First-principles data

Ni₂CaB₆ (Immm, orthorhombic), treated as non-magnetic / DFT (PBE) / shear modulus G: 111 GPa / elastic modulus (E): 281 GPa
NiSc₂As (Pnma, orthorhombic) / r2SCAN meta-GGA / formation energy from the elements: -0.9 eV atom⁻¹